According to r2SCAN, a (101)-oriented surface of Ba2Cu2CoO2S2 (I4/mmm) (S-terminated, with Cu beneath, from the bulk band edges) has an ionization potential of 3.4 eV.

According to r2SCAN+rVV10, a (111)-oriented surface of Ba3SiI2 (Fddd) (Ba-terminated, with I beneath, from the bulk band edges) has an ionization potential of 2.5 eV.

According to HSE06, a (010)-oriented surface of CdZn2Se3 (Cc) (CdZnSe-terminated, with Se beneath, from the bulk band edges) has an ionization potential of 6.3 eV.

According to HSE06, the (110) surface of Ba4TeSe2S (Imma) (ending in Ba4TeSe2S over Ba4TeSe2S, from the bulk band edges) has an ionization potential of 4.8 eV.

According to HSE06, a (001)-oriented surface of AgSc(SO4)2 (C2/m) (terminated by half a layer of Ag, with O beneath, from the bulk band edges) has an ionization potential of 7.1 eV.

According to HSE06, the (103) surface of BaMg2P2 (I4/mmm) (ending in Mg over P, from the bulk band edges) has an ionization potential of 4.1 eV.

At the r2SCAN level, a (110)-oriented surface of A-site-ordered perovskite SrCu3Sn4O12 (terminated by 2 O, with O beneath, from the bulk band edges) shows an ionization potential of 6.2 eV.

According to HSE06, a (01-12)-oriented surface of α-alumina (O-terminated, with Al beneath, from the bulk band edges) has an ionization potential of 8.0 eV.

At the HSE06 level, a (100)-oriented surface of MgGa2V3O8 (C2/m) (V2O4-terminated, with Ga beneath, from the bulk band edges) shows an ionization potential of 5.1 eV.

At the HSE06 level, the (100) surface of C3H4KN7O (P21) (ending in 2 H over CN (out of CH2N), half a plane of N4O2, C, 2 H (out of CH2N) and C, from the bulk band edges) shows an ionization potential of 6.6 eV.

According to r2SCAN+rVV10, a (01-12)-oriented surface of TlYTe2 (R-3m) (Te-terminated, with TlY beneath, from the bulk band edges) has an ionization potential of 4.9 eV.

At the HSE06 level, a (100)-oriented surface of Sr2NbMoO6 (C2/m) (terminated by 2 O, with NbMo beneath, from the bulk band edges) shows an ionization potential of 4.0 eV.

According to HSE06, a (011)-oriented surface of CsAuTe (Pmma) (Te-terminated, with Cs beneath, from the bulk band edges) has an ionization potential of 4.4 eV.

At the HSE06 level, a (211)-oriented surface of Cu5Sc5O13 (P1) (O-terminated, with 3 O beneath, from the bulk band edges) shows an ionization potential of 5.3 eV.

According to HSE06, a (10-11)-oriented surface of silver fluoride (P63/mmc) (terminated by half a layer of F, with Ag beneath, from the bulk band edges) has an ionization potential of 7.3 eV.

At the r2SCAN level, the (001) surface of CuMnCrO4 (Imma) (ending in Cu over 2 O, from the bulk band edges) shows an ionization potential of 4.3 eV.